First-principles data

GGA-PBEsol predicts that D022 VAl3 (space group I4/mmm) (at 12 GPa) has an average band velocity magnitude at EF of 2.257 10⁵ m/s.